Relaxed structures from a DFT study of these cases:
- a single Rh adatom on bare C54-TiSi2(001)
- a 2-atom Rh cluster on bare C54-TiSi2(001)
- a 3-atom Rh cluster on bare C54-TiSi2(001)

They can include metastable forms and reference structures, such as a clean host or a free molecule. Learned potentials proposed many of the starting structures, and made any amorphous part.

A slab (Rh3Si64Ti32), relaxed in PBEsol with the first 48 atoms held:
99
Lattice="12.5473 0 0 -1.763 12.492 0 0 0 25" pbc="T T F"
Si 4.962 0.254 2
Ti 2.242 0.781 2
Si 12.07 1.307 2
Si 9.447 1.816 2
Ti 6.727 2.342 2
Si 4.008 2.869 2
Si 1.384 3.377 2
Ti 11.212 3.904 2
Si 8.493 4.43 2
Si 5.869 4.938 2
Ti 3.15 5.465 2
Si 0.43 5.992 2
Si 10.354 6.5 2
Ti 7.634 7.027 2
Si 4.915 7.553 2
Si 2.292 8.062 2
Ti -0.428 8.588 2
Si 9.4 9.115 2
Si 6.776 9.623 2
Ti 4.057 10.15 2
Si 1.338 10.676 2
Si -1.286 11.184 2
Ti 8.542 11.711 2
Si 5.822 12.238 2
Ti 0 0 4.127
Si 9.828 0.527 4.127
Si 7.204 1.035 4.127
Ti 4.485 1.562 4.127
Si 1.765 2.088 4.127
Si 11.689 2.596 4.127
Ti 8.97 3.123 4.127
Si 6.25 3.65 4.127
Si 3.627 4.158 4.127
Ti 0.907 4.684 4.127
Si 10.735 5.211 4.127
Si 8.111 5.719 4.127
Ti 5.392 6.246 4.127
Si 2.673 6.773 4.127
Si 0.049 7.281 4.127
Ti 9.877 7.807 4.127
Si 7.158 8.334 4.127
Si 4.534 8.842 4.127
Ti 1.814 9.369 4.127
Si -0.905 9.896 4.127
Si 9.019 10.404 4.127
Ti 6.299 10.93 4.127
Si 3.58 11.457 4.127
Si 0.956 11.965 4.127
Si 8.073 2.139 6.137
Si 2.711 10.354 6.137
Ti 6.274 0 6.207
Si 3.712 0.357 6.219
Si 9.916 4.164 6.246
Si 1.851 5.676 6.235
Ti -0.882 6.246 6.221
Si 8.933 6.815 6.236
Si 0.868 8.328 6.246
Si 7.072 12.135 6.219
Si 0.96 1.081 6.329
Si 5.499 2.58 6.317
Si 0.016 3.616 6.291
Ti 7.186 4.687 6.301
Si 4.476 5.223 6.297
Si 6.307 7.269 6.297
Ti 3.598 7.805 6.301
Si 10.768 8.876 6.291
Si 5.285 9.912 6.317
Si 9.825 11.411 6.329
Ti 10.75 1.573 6.398
Ti 2.76 3.086 6.369
Ti 8.024 9.406 6.37
Ti 0.035 10.919 6.398
Rh 0 0 8.234
Rh 2.59 0.721 8.172
Rh 8.194 11.771 8.172
Ti 7.508 1.295 8.289
Si -0.472 4.914 8.314
Si 11.256 7.578 8.314
Ti 3.278 11.196 8.289
Si 4.897 1.353 8.403
Si 9.975 3.097 8.416
Ti 5.091 3.957 8.433
Si 2.268 4.604 8.393
Ti 9.511 5.557 8.354
Ti 1.273 6.934 8.354
Si 8.516 7.888 8.392
Ti 5.694 8.534 8.433
Si 0.808 9.394 8.416
Si 5.888 11.138 8.403
Si 6.782 6.045 8.455
Si 4.003 6.447 8.455
Ti 0.476 2.523 8.573
Ti 10.309 9.968 8.573
Si 7.673 3.871 8.88
Si 3.111 8.621 8.88
Si 10.786 1.135 9.302
Si -0.002 11.357 9.302
Si 3.006 2.679 9.405
Si 7.779 9.812 9.406
